According to transition-state theory on r2SCAN+rVV10, a single cobalt adatom on Cu(111) whose surface layer is a quarter Zr (remark: not checked against measurements; the adatom is metastable, as it's lower once it enters or rearranges the surface; a lower route may have been missed; functionals disagree on its spin; the added element's arrangement is assumed; the prefactor is assumed, and may be tenfold off) has a k<sub>ex</sub> per path, adatom ↔ surface atom (T = 25 °C) of 7.2 s⁻¹, a k<sub>ex</sub> per path, adatom ↔ surface atom (T = 100 °C) of 1700 s⁻¹, a k<sub>ex</sub> per path, adatom ↔ surface atom (T = 250 °C) of 840000 s⁻¹ and a k<sub>ex</sub> per path, adatom ↔ surface atom (T = 400 °C) of 2.6e+07 s⁻¹.
According to HSE06 (relaxed in HSE06), F on O's site in amorphous In-Ga oxide (In:Ga = 1:5) (at an O site originally bonded to Ga at 1.85 Å, Ga at 1.86 Å, In at 2.18 Å) (remark: a learned potential made the glass; not checked against measurements; one site in one model) has a Fermi level, counted upwards from the conduction band minimum, at which the ion takes two electrons and parts into a neutral O vacancy and a distant ion (charge +1) of 0.23 eV.
At the r2SCAN ΔSCF on r2SCAN+rVV10 geometries level, an N atom (bonded to H and 2 C, and to Hf of the surface; donating an H bond to O) of intact adsorbed HNEtMe on hydroxylated m-HfO<sub>2</sub>(-111) slab with 2.3 singly coordinated and 2.3 bridge-bonded OH groups per nm² of surface (adsorbed at an areal density of 0.76/nm²) (remark: its lab check passed, but had no case like this) shows a binding energy E<sub>b</sub> of the nitrogen 1s level with respect to the vacuum level of the surface without adsorbates (calibrated to one measured line) of 404.32 eV.
At the HSE06 level, a substitutional Nb impurity in diamond (C) (charge -1, spin 1, about Td symmetry, nucleus: C with 3 C at 1.49 Å and 1 Nb at 1.90 Å, 1.9 Å from the atom with the most spin, mean of 4 alike) shows a ¹³C Fermi contact term a of -11.8 MHz, an axial component b of the carbon-13 hyperfine tensor (A∥ = a + 2b) of 0.28 MHz, an atomic spin population (Voronoi partitioning) of 0.049 electrons, a local s-channel spin population (PAW-sphere projection) of -0.004 electrons and a l = 1 component of the spin population in the atom's PAW sphere of -0.022 electrons.
At the PBEsol ΔSCF on r2SCAN+rVV10 geometries level, a Cl atom (in ClF, which has no bond to the surface; bonded to F; accepting 2 H bonds from N) of reacted ClF3 (split into ClF2 (with no bond to the surface) and F (on H)) on AlN(0001), with NH2 on three in four of the top Al atoms and NH3 on the rest (coverage 1.00 per nm²) (remark: its lab check passed, but had no case like this; the slab has an unscreened polarization field; the slab's own field lowers the top's lines by roughly 0.55 eV against the substrate's; other products may be lower; less sure, as electrons probably drifted into a level that the hole pulls down) shows a binding energy E<sub>b</sub> of the chlorine 2p3/2 level with respect to the vacuum level of the surface without adsorbates (calibrated to one measured line) of 204.28 eV.
At the rev-vdW-DF2 on r2SCAN+rVV10 geometries level, the reaction Si-O + NH3 → Si-NH2 + H-O of one molecule with one Si-O bond in densified glassy SiO<sub>2</sub> (one typical bond, r = 1.62 Å, θ(Si–O–Si) = 137°, nearest neighbors of attacked Si: 4 O, of leaving O: 2 Si) (remark: not checked against measurements; the glass is a bond-switching model; other bonds change too) shows an energy of the pre-reaction complex relative to the gas-phase molecule and the bare glass of 0.06 eV.
According to r2SCAN+rVV10 on rev-vdW-DF2 geometries, an ordered monolayer of the thiol C6H6S (R-SH → RS* + H*, R = phenyl, H* on a surface anion) on unmodified ZrO<sub>2</sub>(001) in the monoclinic phase (1-molecule cell, 3.73 molecules/nm²) (remark: this kind of calculation missed its lab check; such changes were mostly too negative; the surface may rebuild to a lower form) has a work function change upon coating (vacuum level shift, no band bending) of -1.03 eV.
At the HSE06 on r2SCAN geometries level, a Ga atom (bonded to 4 O; 3.74 Å from the defect) at an O vacancy with one H 2.0 Å away (charge -1; as H on metal; the missing O was bonded to 3 In; the metals nearest to the vacant site are In at 1.7 Å, In at 1.7 Å, In at 2.2 Å, Ga at 3.6 Å and Ga at 3.6 Å) in amorphous In-Ga-Zn oxide (In:Ga:Zn = 3:1:2) (remark: such values missed their lab check; a learned potential made the glass; metals trap two of the electrons, and in HSE06 such forms are almost never as stable as charge +1; the sign means little, as η is near 1) shows a ⁷¹Ga QCC (C_Q) of 11.9 MHz.
At the PBEsol level, the Σ9 (771)/(-5-57)[1-10] asymmetric tilt grain boundary in rock-salt MgO (remark: not checked against measurements) shows a grain boundary energy of 2.500 J/m².
At the HSE06 on r2SCAN geometries level, sulfur-doped InSb (F-43m) with a dopant concentration of 9.0×10²⁰ atoms/cm³ (6.25% of the antimony replaced) (periodically repeated neutral impurity, at the pure host's r2SCAN+rVV10 lattice constants, SOC not included) (remark: this method missed its lab check) shows a computed carrier-induced bandgap shift at matched electron density (undoped host, uniform neutralising background) of -0.036 eV.
At the ωB97X-V level, the gas-phase silyl-transfer TS leading from the reactants MoI<sub>4</sub> and SiH<sub>2</sub>Cl<sub>2</sub> to the products Mo(SiHCl<sub>2</sub>)I<sub>3</sub> and HI (along the triplet reaction path) shows a length of the breaking Mo–I bond of 2.90 Å, a Mayer bond index of the breaking Mo···I bond of 0.70, a length of the breaking H–Si bond of 2.01 Å, a Mayer bond index of the breaking H···Si bond of 0.14, a r_Mo–Si (forming bond) of 2.63 Å and a Mayer's bond order for the nascent molybdenum-silicon bond of 0.76.
At the rev-vdW-DF2 on r2SCAN+rVV10 geometries level, Y adatom on free-standing 1L 1H-MoSe<sub>2</sub> with a MoSe6 nanopore (one Mo and all six Se bonded to it absent) (remark: not checked against measurements; the empty opening is metastable; leaving the opening costs more) shows a through-plane migration barrier across the sheet from the deepest site of 0.34 eV.
According to LC-ωPBE-D3(BJ)/SMD//B3LYP-D4, the aqueous cleavage of the Sn-O bond of Sn(CH3)2(OH)-OSn(OH)2CH3 (a cluster model of a tin-oxo resist) by H2O2 (keeping its O-O bond) (3 extra explicit H2O, [etchant] = 1 M, incoming ligand coordinates to the metal first) (remark: this method missed its lab check; rough, as its top isn't a saddle; the metal has fewer neighbors than in many solids, so may react far more easily than its film; the metal may hold too few waters; ωB97M-V's barriers on metals are below measured ones; forms with a further bridge, which can be much lower, were left out) has a Gibbs energy of activation at 25 °C taken as the largest increase from the reactants or any preceding minimum of 20.0 kJ/mol and a log10(k<sub>Eyring</sub>/s⁻¹) per bond at 25 °C with 1 mol/L etchant of 9.3.
According to ωB97M-V/C-PCM//B3LYP-D4, the aqueous Zn–Se oxidation reaction between Br<sub>2</sub> and the Zn(OH)(H<sub>2</sub>O)<sub>2</sub>–SeH molecular cluster model of ZnSe (with 3 extra water molecules treated explicitly, 1 mol L⁻¹ etchant, oxidation via a multistep mechanism) (remark: this method missed its lab check; the change with temperature is unreliable; the metal has fewer neighbors than in many solids, so may react far more easily than its film; the metal may hold too few waters; ωB97M-V's barriers on metals are below measured ones) has a log10(k<sub>Eyring</sub>/s⁻¹) per bond at 80 °C with 1 mol/L etchant of 11.5.
According to HISS, an O vacancy near the interface of SiO2 on Si3N4 (model 2) (2-coordinated site (all Si) in amorphous SiO<sub>2</sub>, 1.3 Å away from interface 1) (remark: one site in one model; shallow levels aren't counted; includes a wider rearrangement of the stack) has an equilibrium charge state for E<sub>F</sub> = E<sub>VBM</sub> of a-Si<sub>3</sub>N<sub>4</sub> of 0.00 e and a stable charge state with the Fermi level at the conduction band minimum of a-Si<sub>3</sub>N<sub>4</sub> of -2 e.
At the TASK level, V_Si near the HfSiO<sub>4</sub>/Si(001) interface (0.4 Å into the Si from interface 1, the upper (001) face of Si against HfSiO4, at a site bonded to 2 O + 2 Si) (remark: one site in one model; includes a wider rearrangement of the stack; not converged with the cell's size; the same calculation in HSE06 missed its lab check) shows an energy of the 0/-2 charge transition level above the valence-band maximum of silicon of 0.92 eV.